Crystal	Space group	Case	Method	Remark	Surface energy [J/m2]
orthorhombic Ti5Co6Zn(001) surface	No. 71	t_film = 18.6 Å	PET-OMat-S (machine-learned potential)	-	2.00
orthorhombic W2NiB2(010) surface	No. 71	t_film = 4.5 Å	HSE06	doubtful: it includes the strain energy of another functional's geometry	3.25
PbSn5Te6	C2/m	(010) surface, 6.7 Å film	SCAN	doubtful: it includes the strain energy of another functional's geometry	0.48
tetragonal V3Cr2(001) surface	No. 139	t_film = 7.3 Å	HSE06	doubtful: it includes the strain energy of another functional's geometry	2.67